Calculated properties

- Y₂FeAl₄Ge₂ (No. 139): r2SCAN meta-GGA average Bader volume per Y atom 16.3 Å³, average Bader volume per Fe atom 31.6 Å³, average Bader volume per Al atom 10.1 Å³, average Bader volume per Ge atom 31.2 Å³
- Fe₂Ni₉Al (No. 123): r2SCAN meta-GGA ε″ (interband, 0.5 eV) 91, ε″ (interband, 0.75 eV) 51, ε″ (interband, 1 eV) 35, ε″ (interband, 1.25 eV) 40, ε″ (interband, 1.5 eV) 39, ε″ (interband, 2 eV) 31
- ScSe₂ (No. 12): r2SCAN meta-GGA CBM effective mass 0.51 mₑ
- Na3Sc2NpS6 (C2/m): r²SCAN shifted to the HSE06 gap zero-frequency electronic refractive index 2.38, clamped-ion dielectric permittivity ε(∞) 5.66, n(589 nm) 2.89, optical birefringence (λ → ∞) 0.330, optical birefringence at 589 nm 1.011, direct-transition absorption onset at α = 1 × 10⁴ cm⁻¹ 1.94 eV
- Sc2Au2Zn (P4/mbm): r2SCAN meta-GGA absorption cross section per unit volume of a small sphere in water from 400 to 700 nm 22 μm²/μm³, absorption cross section per unit volume of a small sphere in water from 700 to 1350 nm 5.5 μm²/μm³
- AgNbS₃ (No. 2): r²SCAN+rVV10 bulk modulus 45 GPa
- EuNi5In (R-3m): r2SCAN meta-GGA logarithmic volume derivative of the magnetic moment 0.67, bulk modulus B 127 GPa
- ZnGaAl2 (P4/mmm): r2SCAN meta-GGA mean net atomic charge of Zn from Bader analysis -0.37 e, mean net atomic charge of Ga from Bader analysis -0.73 e, mean net atomic charge of Al from Bader analysis 0.55 e